[r²SCAN] β-silicon nitride (space group P6₃/m, no. 176), point defect In_Si: no. of unpaired electrons for defect charge 0 = 1, no. of unpaired electrons for defect charge -1 = 0.0, no. of unpaired electrons for defect charge -3 = 0.0
[r²SCAN] A-lanthanum oxide, point defect Znᵢ (remark: the spin is unsure; a lower state may be missing): no. of unpaired electrons for defect charge +2 = 0.0, no. of unpaired electrons for defect charge 0 = 0.0, no. of unpaired electrons for defect charge -3 = 1, no. of unpaired electrons for defect charge -4 = 0.0, μ_Zn in the PAW sphere at defect charge state q = -3 = 0.11 μB
[r²SCAN] sellaite (magnesium fluoride), point defect Bᵢ (remark: the spin is unsure; a lower state may be missing): no. of unpaired electrons for defect charge +3 = 0.0, no. of unpaired electrons for defect charge +2 = 1, no. of unpaired electrons for defect charge +1 = 0.0, no. of unpaired electrons for defect charge 0 = 1, no. of unpaired electrons for defect charge -1 = 2, μ_B in the PAW sphere at defect charge state q = +2 = 0.40 μB
[r²SCAN] cubic diamond (carbon), point defect Sb_C: no. of unpaired electrons for defect charge +1 = 0.0, no. of unpaired electrons for defect charge 0 = 1, μ_Sb in the PAW sphere at defect charge state q = 0 = 0.04 μB
[r²SCAN] anatase TiO2 (space group I41/amd), Ag on Ti's site (remark: the spin is unsure): no. of unpaired electrons for defect charge +1 = 0.0, no. of unpaired electrons for defect charge 0 = 1, no. of unpaired electrons for defect charge -1 = 2, no. of unpaired electrons for defect charge -2 = 1, no. of unpaired electrons for defect charge -3 = 0.0, μ_Ag in the PAW sphere at defect charge state q = 0 = 0.34 μB
[r²SCAN] ZrO2 (space group Pca21), C on O's site, on the 4a site with 3 Zr + 1 O neighbours at a mean 2.23 Å: no. of unpaired electrons for defect charge +4 = 0.0, no. of unpaired electrons for defect charge +3 = 1, no. of unpaired electrons for defect charge +2 = 0.0, no. of unpaired electrons for defect charge +1 = 1, no. of unpaired electrons for defect charge -1 = 1, no. of unpaired electrons for defect charge -2 = 0.0
[r²SCAN+rVV10] 2H-WSe2 (space group P63/mmc), B on W's site (remark: the spin is unsure): no. of unpaired electrons for defect charge -2 = 1, μ_B in the PAW sphere at defect charge state q = -2 = 0.00 μB
[r²SCAN+rVV10] zinc-blende InSb (space group F-43m), interstitial C (remark: a lower state may be missing; the spin is unsure): no. of unpaired electrons for defect charge +1 = 1, μ_C in the PAW sphere at defect charge state q = +1 = 0.39 μB
[r²SCAN] sapphire (alumina), point defect Ta_Al (remark: the spin is unsure): no. of unpaired electrons for defect charge +2 = 0.0, no. of unpaired electrons for defect charge +1 = 1, no. of unpaired electrons for defect charge 0 = 2, no. of unpaired electrons for defect charge -1 = 3, no. of unpaired electrons for defect charge -2 = 2, μ_Ta in the PAW sphere at defect charge state q = +1 = 0.73 μB
[r²SCAN] indium gallium zinc oxide (ZnInGaO₄) (space group R3m, no. 160), point defect Mg_In: no. of unpaired electrons for defect charge +1 = 0.0, no. of unpaired electrons for defect charge 0 = 1, no. of unpaired electrons for defect charge -1 = 0.0
[r²SCAN] hafnon (hafnium silicate), point defect Clᵢ (remark: the spin is unsure; a lower state may be missing): no. of unpaired electrons for defect charge +4 = 1, no. of unpaired electrons for defect charge +3 = 0.0, no. of unpaired electrons for defect charge +1 = 0.0, no. of unpaired electrons for defect charge 0 = 1, no. of unpaired electrons for defect charge -1 = 0.0